Computed values

Crystal & Space group & System & Method & Remark & γ$_{surf}$ [J m-2] \\
\hline
InAl2B2As5 & R3m & (11-20) surface, 3.8 Å film & DFT-HSE06 & doubtful: it includes the strain energy of another functional's geometry & 0.3 \\